First-principles data

## bcc W Σ3 (112)[1-10] coherent twin boundary with Mo at the boundary, with 1.36 solute atoms per square nanometre
RPBE results
remark: the same calculation in r2SCAN missed its lab check
E_seg at the most stable site (reference: most stable site in bulk W, negative = bound): -0.04 eV

## aqueous cleavage of the Si-C bond of SiF3-CH=CH2 (a cluster model of a low-k film, as made or after a plasma) by acid hydrolysis with H3O⁺, with 3 extra explicit water molecules and 1 M etchant, via an associative route
LC-ωPBE-D3(BJ)/SMD//B3LYP-D4 results
remark: this method missed its lab check; probably too high, as the hydronium must stay beside the bond
ΔG‡(25 °C, largest rise from reactants or any earlier minimum): 146.9 kJ mol⁻¹
log10 of the Eyring rate constant per bond (s⁻¹) at 25 °C and 1 M etchant: -12.9

## tetragonal (P42/nmc) Hf0.5Zr0.5O2 with Mg on 6.25% of the cation sites and Nb on 12.5% of the cation sites, stress-free, one quasi-random Hf13Zr13Nb4Mg2O64 cell
r²SCAN+rVV10 results
remark: not checked against measurements; the tetragonal cell is distorted, and is tetragonal only on average
min(a_pc, b_pc, c_pc): 5.047 Å
median of the three pseudocubic lattice parameters: 5.050 Å
maximum pseudocubic lattice parameter: 5.202 Å

## elementary step Ni(CH2CHCH2)2* → Ni(CH2CHCH2)(CH2CCH2)* + H* on δ-phase Ni2Si(100) in the b < a < c axis setting (Ni termination) with Si pre-adsorbed at 13.4 per nm², slab area 1.05 × 10⁻¹⁴ cm² per cell
r²SCAN+rVV10//rev-vdW-DF2 results
remark: the same calculation in rev-vdW-DF2 missed its lab check on clean surfaces' barriers; the surface itself rearranges; the barrier may be far too high, as the path may not begin at the reactant's lowest pose; DFT didn't follow the whole path
activation barrier relative to the adsorbed reactant: 1.93 eV